{"compound": "rhombohedral GeBiSbSe₄", "space_group": "R3m", "system": "two-dimensional (2D) nanosheet, 2-layer stack", "method": "LDA", "remark": "doubtful", "vacuum work function [eV]": 5.9}
{"compound": "orthorhombic TiSnO₄(010) surface", "space_group": "Cmmm", "system": "13.4 Å slab", "method": "r2SCAN", "VBM depth below vacuum [eV]": 7.7}
{"compound": "wolframite-type ScTaO₄(010) surface", "system": "5.7 Å slab", "method": "r2SCAN", "VBM depth below vacuum [eV]": 7.5}
{"compound": "orthorhombic TiNiAl₄(010) surface", "space_group": "Amm2", "system": "3.9 Å slab", "method": "rSCAN", "vacuum work function [eV]": 4.4}
{"compound": "tetragonal ScAg₂", "space_group": "I4/mmm", "method": "vdW-DF-cx", "mean density of states in a window of roughly ±0.2 eV centred on EF [states/eV per atom]": 0.420, "mean carrier speed at the Fermi energy [10⁵ m/s]": 5.026}
{"compound": "monoclinic Sn₂GeSi₃N₈", "space_group": "Pm", "method": "HSE06@PBE", "calculated electronic band gap [eV]": 3.0}
{"compound": "PbO-type FeTe", "system": "two-dimensional (2D) nanosheet, 1 layer thick", "method": "PBE+D3(BJ)", "maximum local spin moment [μB]": 1.933}
{"compound": "tetragonal PtCuAl₄", "space_group": "I422", "method": "BLYP", "mean density of states in a window of roughly ±0.4 eV centred on EF [states/eV per atom]": 0.371}
{"compound": "monoclinic GaBAl₂As₂Sb₂(010) surface", "space_group": "Cm", "system": "10.0 Å slab", "method": "PBE0@PBE", "electron affinity (EA) [eV]": 3.8}
{"compound": "tetragonal Mg₃ZnO₄", "space_group": "P4/mmm", "system": "+1.6% biaxial strain in the (001) plane", "method": "PBE", "calculated largest energy gap near the Fermi level [eV]": 1.967, "calculated gap between the highest occupied and lowest unoccupied levels [eV]": 1.967}
{"compound": "tetragonal NaAlGe", "space_group": "P4/nmm", "method": "r2SCAN", "mean density of states in a window of roughly ±0.2 eV centred on EF [states/eV per atom]": 0.087}
{"compound": "PdAg3", "space_group": "P-6m2", "system": "(11-20) surface, 8.5 Å film", "method": "PBEsol", "average nearest-neighbor distance ⟨dNN⟩ [Å]": 2.731, "extent of the slab's atomic coordinates along the surface normal [Å]": 6.966, "shortest interatomic distance [Å]": 2.641}